polar dissociation of an isolated ReF3 molecule to ReF2⁺ and F⁻ by electron impact by B2GP-PLYP-D3(BJ)//ωB97X-D3(BJ) (remark: not checked against measurements) -> thermodynamic threshold energy at 0 K 10.48 eV
oxygen incorporated at one Al lattice site 5.7 Å beneath the NiAl(100) surface (Al-terminated), O relaxes off the site by rev-vdW-DF2 (remark: this method missed its lab check on pure metals; the clean slab may be magnetic) -> energy to replace one aluminum atom with oxygen, using gaseous H2O minus H2 as the source and solid aluminum as the sink 3.58 eV
Si (Fd-3m) with Ga on 0.463% of the Si sites (2.3×10²⁰ cm⁻³), periodic array of neutral dopants, at the undoped r2SCAN lattice, no spin-orbit coupling by DFT (r2SCAN) (remark: not checked against measurements) -> E_V − E_F 0.111 eV, Fermi level position below the conduction band minimum 0.855 eV
the gas-phase dissociative ionization e⁻ + BCl2(PH3) → BCl2 + PH3⁺ + 2 e⁻ by CCSD(T)//ωB97X-D3(BJ) (remark: not checked against measurements) -> thermodynamic threshold energy at 0 K 10.61 eV
palladium silicide (Pd2Si) (P-62m, #189), isolated 0.19 nm thick (0001) slab, 1 atomic layer, both faces Pd/Si-terminated and cut 1.75 Å above the next Pd/Si layer, 300 K, current along [1-100] by DFT (r2SCAN) (remark: not checked against measurements) -> ballistic-limit G/W (chemical potential shift Δμ = -0.2 eV) 2.65 G₀/nm, ballistic-limit G/W (chemical potential shift Δμ = -0.1 eV) 2.77 G₀/nm, ballistic-limit G/W (chemical potential shift Δμ = +0.1 eV) 3.30 G₀/nm, ballistic-limit G/W (chemical potential shift Δμ = +0.2 eV) 3.93 G₀/nm
H-elimination step cyclo[CCCH2CH2CCH(O)CH2CH2]* → cyclo[CCCH2CH2CH(O)CCHCH2]* + H* on an Ir(211) slab by r2SCAN+rVV10//rev-vdW-DF2 (remark: the same calculation in rev-vdW-DF2 missed its lab check) -> activation barrier relative to the adsorbed reactant 0.50 eV
reaction Ru(acac)3(g) + 9 (CH3)2NNH2(g) → Ru(s) + 9 CH3NCH2(g) + 9 HCN(g) + 6 CO(g) + 39/2 H2(g), acac: acetylacetonate by rev-vdW-DF2 (remark: this method missed its lab check, putting depositions too far uphill) -> ZPE-uncorrected reaction energy (electronic energies only) 25.77 eV, reaction Gibbs energy at 200 °C with all gaseous species at partial pressures of 1 bar -3.16 eV, reaction Gibbs energy at 300 °C with all gaseous species at partial pressures of 1 bar -7.98 eV, reaction Gibbs energy at 400 °C with all gaseous species at partial pressures of 1 bar -12.86 eV
[Zr(OH)6]2- in aqueous media, octahedral, singlet by ωB97M-V/SMD//B3LYP-D4 with no outer waters -> E(HOMO) -9.744 eV, LUMO level (possibly a diffuse orbital) 0.831 eV, ΔG_solv (implicit solvent) -930.7 kJ/mol, dipole moment about the center of mass 4.74 D
freestanding (-101)-oriented monoclinic HfO2 (P21/c) thin film with a thickness of 8 cation layers, with 3 × (O replaced by 2 F) on each face per 35 Å² cell by r2SCAN+rVV10 (remark: not checked against measurements) -> surface excess stress parallel to the cell edge of length 5.18 Å (positive values indicate tension) -1.34 N/m, surface stress ⊥ 5.18 Å cell edge (+ tensile, − compressive) -1.16 N/m, abs. shear surface stress (along the 5.18 Å cell axis) 0.01 N/m
gas-phase reaction Ti(NH2)(NMe2)3 → Ti(NH2)(NMe2)2 + NMe2 by r2SCAN-D4//PBE0-D3(BJ) (remark: not checked against measurements) -> DH_298 (bond dissociation enthalpy) 318.5 kJ/mol
the reaction Al(CH3CH(CH2)CH3)(Cp)* → Al(CH3CH(CH2)CH3)* + (Cp)* on Al/Sc-terminated Al3Sc(111) by rev-vdW-DF2 -> Al-C bond length in the transition state (breaking bond) 2.35 Å, ν_imag of the transition state (magnitude, slab frozen) 23 1/cm, E_ZPE(TS) − E_ZPE(IS) 0.00 eV
CaF2 (Fm-3m), (211) surface, fluorite-type structure, 15.5 Å slab, relaxed in the 1×1 cell, cut between atomic planes 1.11 Å apart, with Ca and F outermost on both sides by DFT (r2SCAN) (remark: may depend on the slab's thickness; on a k-mesh that may miss the band edges) -> calculated slab E_g (incl. surface states) 6.83 eV
PF3 adsorbed on RhAl(110) exposing both Al and Rh atoms by optB88-vdW//rev-vdW-DF2 (remark: the same calculation in rev-vdW-DF2 missed its lab check) -> E_ads (negative if bound) -1.70 eV, formation energy taking HF(g), PH3(g) and H2(g) as reference states -3.24 eV
unsupported (001) nanosheet comprising 2 cationic layers of orthorhombic Pca21-ZrO2, polar axis c, with 2 H2O taken up on each face and 1 × (H⁺ taken off on the positive face and H⁺ added on the negative face) per 27 Å² cell by r2SCAN+rVV10 (remark: not checked against measurements; rough, as the bare film leaves this phase) -> H2O adsorption energy per cell relative to the bare film (negative = favorable) -5.808 eV
the reaction SiCH3* → CH3* + Si* on Ni-terminated δ-Ni2Si(100) (axes b < a < c) by rev-vdW-DF2 (remark: the surface itself rearranges) -> C-Si bond length in the transition state (breaking bond) 2.45 Å, ν_imag of the transition state (magnitude, slab frozen) 147 1/cm, net QTAIM charge on the adsorbate in the transition state 0.14 e, E_ZPE(TS) − E_ZPE(IS) -0.05 eV
the reaction CoO(acac)* → Co(acac)* + O* on Co(0001), acac: acetylacetonate by harmonic transition-state theory on RPBE//rev-vdW-DF2 (remark: the saddle has no imaginary mode on a rigid slab) -> 200 °C forward rate constant, log10(k/s⁻¹) 2.3, 300 °C forward rate constant, log10(k/s⁻¹) 4.0, 400 °C forward rate constant, log10(k/s⁻¹) 5.2, 300 °C reverse rate constant per site at unit coverages, log10(k/s⁻¹) 12.8
wurtzite-phase GaN (0001) layer between two grounded O-terminated IrO2 (101) contacts, 8 cation planes thick, rutile IrO2 strained to fit the film, single domain by RPBE on r2SCAN+rVV10 geometries (remark: not checked against measurements; the electrode is strained by up to 5.6%; an interface reacted) -> out-of-plane internal field E_int in the film (positive if parallel to the polarization) 3.3 MV/cm
interstitial hydrogen in amorphous indium gallium oxide (In:Ga = 1:5), 180-atom sample no. 1, Fermi level at the conduction band minimum, against ½H2 by hybrid DFT (HSE06) (remark: a learned potential made the glass; the activation energy is too high, to judge by measurements) -> sum of the lowest formation energy and the long-range migration barrier, charge +1 0.98 eV
Al0.67Sc0.33N in the flat-layer P6_3/mmc-type hexagonal structure (planarity imposed), 8.33% of cation sites occupied by Y, clamped to the wurtzite phase's (0001) plane at +1% biaxial strain, one quasi-random Al28Sc16Y4N48 cell by r2SCAN+rVV10 (remark: not checked against measurements) -> a lattice parameter 3.360 Å, unit-cell parameter c 4.524 Å
elementary step CH3N(CH)CH2CH2N(CH2)CH3* → CH3N(C)CH2CH2N(CH2)CH3* + H* at the Al/Co-terminated (110) surface of CoAl by optB88-vdW//rev-vdW-DF2 (remark: not checked against measurements) -> energy change of the surface reaction, each species adsorbed on its own -1.35 eV
WClBr2 + Br⁻ channel of DEA to gaseous WClBr3 by PBE0-D3(BJ)//ωB97X-D3(BJ) (remark: not checked against measurements) -> thermodynamic threshold energy at 0 K 0.03 eV
amorphous multicomponent oxide with In, Ga and Zn cations in a mole ratio of 1:1:4, O atom (bonded to 4 Zn; 3.36 Å from the defect) at interstitial H (charge -1; as H on metal; nearest metals Zn at 1.7 Å, Zn at 1.8 Å, Zn at 2.4 Å, Zn at 2.6 Å and Zn at 2.6 Å) by HSE06 on r2SCAN geometries (remark: such values missed their lab check; a learned potential made the glass; usually not the lowest form at this charge) -> oxygen-17 quadrupolar coupling C_Q -2.71 MHz
carbon (C) (Fd-3m, #227), coherent (111) twin boundary, under 2% compressive biaxial strain in the plane by DFT (r2SCAN) -> normal displacement across the fault (positive for expansion) 0.024 Å
ion-pair production in the gas phase (e + Mo(NH2)4 → Mo(NH2)3⁺ + NH2⁻ + e) by PBE0-D3(BJ)//ωB97X-D3(BJ) (remark: not checked against measurements) -> thermodynamic threshold energy at 0 K 8.97 eV